formula; system; theory; remark; result
reaction Ru(chd)(CO)3* → Ru(chd)(CO)2* + CO* on Al-terminated RuAl(100) precovered with 1.9 CH3CH(CH2)CH3 per nm²; 1.61 nm² cell, chd: 1,3-cyclohexadiene; rev-vdW-DF2; DFT didn't follow the whole path; "ruthenium-carbon distance in the activated complex (bond being broken) 2.85 Å; imaginary frequency of the transition state (magnitude, rigid slab) 27 cm^-1; total net Bader charge of the adsorbed species in the TS geometry -2.74 e; ZPVE correction to the forward barrier height -0.04 eV"
reaction Ru(CH2CHCHCH2)(PhEt)* → Ru(PhEt)* + CH2CHCHCH2* on Ru(10-11); PhEt: ethylbenzene; rev-vdW-DF2; -; "ruthenium-carbon distance in the activated complex (bond being broken) 2.69 Å; imaginary frequency of the transition state (magnitude, rigid slab) 31 cm^-1; ZPVE correction to the forward barrier height 0.01 eV"